Calculated properties

We ran r2SCAN+rVV10 on the band of the C-O stretch of O bonded to C and Hf (mixed with the rock of CH3 bonded to C; the higher in wavenumber of 2 such; one mode per cell) at the reacting site after the step O-H* + Hf(OiPr)4 → O-Hf(OiPr)3* + iPrOH on OH-terminated α-cristobalite SiO2(101) with 4.9 single Si-OH groups per nm² (in-plane cell area of 1.6 nm²) (remark: not checked against measurements; the product may have lower forms) and found that its IR intensity per cell from the dynamic dipole normal to the surface is 9.4 km/mol.